r2SCAN+rVV10 run on Ca2RhNi3Sb4 (P-4m2), neutral Sb vacancy (site 3 of 3), 30-atom cell, from the pure elements finished: formation energy = 3.31 eV
DFT-PBEsol run on Ba2IrPt3Ge4 (No. 115), neutral platinum vacancy (V_Pt) (4-fold site), 30-atom simulation cell, with respect to the elemental phases finished: formation energy = 1.51 eV
DFT-PBEsol run on Mg14GaSn (No. 187), neutral interstitial nitrogen atom (N_i), 32-atom simulation cell, with respect to the elemental phases finished: formation energy = -1.49 eV
DFT-r2SCAN run on Ti2TaW2N5 (P3m1), neutral Ta vacancy, 40-atom cell, from the pure elements finished: formation energy = 2.31 eV
DFT-r2SCAN run on Sc4Pt2PdAg (No. 166), neutral antisite platinum on the scandium sublattice (Pt_Sc) (14-fold site), 32-atom simulation cell, with respect to the elemental phases finished: formation energy = 0.29 eV
DFT-PBEsol run on NiCo2Te4 (No. 141), neutral antisite nickel on the cobalt sublattice (Ni_Co), 28-atom simulation cell, with respect to the elemental phases finished: formation energy = 0.01 eV
MS0 run on Mg3Sc4Rh (P4/mmm), neutral Sc vacancy (13-fold site), 32-atom cell, from the pure elements (remark: doubtful: it includes the strain energy of another functional's geometry) finished: formation energy = 2.00 eV
PET-OMAD-S (machine-learned potential) run on Mg2HfPt3 (No. 164), neutral antisite platinum on the hafnium sublattice (Pt_Hf), 36-atom simulation cell, with respect to the elemental phases finished: formation energy = 1.83 eV
DFT-HSE06 run on La3SeO3 (No. 148), neutral selenium vacancy (V_Se), 28-atom simulation cell, with respect to the elemental phases (remark: doubtful: it includes the strain energy of another functional's geometry) finished: formation energy = 4.89 eV
DFT-HSE06 run on GaAlNAs (Cm), neutral Al-on-Ga antisite (next to 3 N), 36-atom cell, from the pure elements (remark: doubtful: it includes the strain energy of another functional's geometry) finished: formation energy = -1.25 eV
DFT-PBEsol run on Fe6CoSi (No. 123), neutral cobalt vacancy (V_Co), 32-atom simulation cell, with respect to the elemental phases finished: formation energy = 2.46 eV
DFT-r2SCAN run on Y3Pd2In3 (P31m), neutral Y vacancy, 24-atom cell, from the pure elements finished: formation energy = 3.06 eV
DFT-r2SCAN run on Cd3Zn3S4Se2 (No. 115), neutral antisite cadmium on the zinc sublattice (Cd_Zn) (next to 2 S and 2 Se), 24-atom simulation cell, with respect to the elemental phases finished: formation energy = 0.29 eV
DFT-PBEsol run on ScFeAl5 (No. 123), neutral antisite scandium on the aluminum sublattice (Sc_Al) (12-fold site), 28-atom simulation cell, with respect to the elemental phases finished: formation energy = 1.19 eV
DFT-PBEsol run on Ba2H3I (No. 164), neutral interstitial fluorine atom (F_i), 24-atom simulation cell, with respect to the elemental phases finished: formation energy = -2.72 eV
DFT-r2SCAN run on Sc3Fe4Ge2Si2 (No. 71), neutral scandium vacancy (V_Sc) (6-fold site), 33-atom simulation cell, with respect to the elemental phases (remark: not the ground state) finished: formation energy = 3.70 eV
DFT-PBEsol run on Sn5Ge5Si6 (No. 1), neutral antisite tin on the germanium sublattice (Sn_Ge) (site 1 of 5), 32-atom simulation cell, with respect to the elemental phases finished: formation energy = 0.09 eV
DFT (LDA) run on Sn6Sb2TeSe3 (No. 2), neutral antimony interstitial (Sb_i), 36-atom simulation cell, with respect to the elemental phases (remark: doubtful: it includes the strain energy of another functional's geometry) finished: formation energy = 0.29 eV
DFT-HSE06 run on Ti2NbMo5 (No. 139), neutral molybdenum vacancy (V_Mo) (next to 2 Mo, 2 Nb and 4 Ti), 32-atom simulation cell, with respect to the elemental phases (remark: doubtful: it includes the strain energy of another functional's geometry) finished: formation energy = 2.87 eV
PET-OMAD-S (machine-learned potential) run on Ca5Ga3 (Fmmm), neutral Ca-on-Ga antisite (site 2 of 3), 32-atom cell, Ga-rich finished: formation energy = 2.56 eV
DFT-HSE06 run on RaAg2SnSe4 (No. 23), neutral radium vacancy (V_Ra), 32-atom simulation cell, with respect to the elemental phases (remark: doubtful: it includes the strain energy of another functional's geometry) finished: formation energy = 6.56 eV
r2SCAN+D3(BJ) run on Y4GaAsS2 (P2/m), neutral Ga-on-S antisite (site 1 of 2), 32-atom cell, from the pure elements finished: formation energy = 4.34 eV
DFT-r2SCAN run on Ba2Lu2O5 (Ima2), neutral O vacancy (site 3 of 3), 36-atom cell, from the pure elements finished: formation energy = 6.15 eV
MS0 run on Zr2AgIn (No. 139), neutral antisite zirconium on the indium sublattice (Zr_In), 32-atom simulation cell, with respect to the elemental phases (remark: doubtful: it includes the strain energy of another functional's geometry) finished: formation energy = 1.48 eV